Calculated properties

formula; space group; case; method; strain-induced change in total energy [meV/atom]; mean in-plane normal stress in the tension-positive convention [GPa]
W₂S₃Se; Cm, #8; +2% equibiaxial strain in (100), other strain components zero; PET-OMAD-S+D3(BJ) (machine-learned potential); 13.08; 5.910